Simulation summary

formula  functional  remark  result
non-crystalline Hf–Zr–Al–O–N (19.7 at.% Hf, 11.3 at.% Zr, 4.2 at.% Al, 57.6 at.% O and 7.1 at.% N)  r2SCAN+rVV10  a learned potential made the glass  ρ 7.61 g/cc
non-crystalline Ti30.3Nb2.6O67.1  r2SCAN+rVV10  a learned potential made the glass  ρ 4.04 g/cc
non-crystalline Si–Al–O–N (35.2 at.% Si, 3.5 at.% Al, 32.5 at.% O and 28.8 at.% N)  r2SCAN+rVV10  a learned potential made the glass  ρ 2.748 g/cc; Young's modulus E 152.428 GPa; average cation coordination number 4.009; bond length averaged over all bonds 1.700 Å; formation energy per atom -1.980 eV atom⁻¹
non-crystalline Y–Hf–Zr–O–N (15.1 at.% Y, 12 at.% Hf, 11.6 at.% Zr, 43.4 at.% O and 17.7 at.% N)  r2SCAN+rVV10  a learned potential made the glass  ρ 6.71 g/cc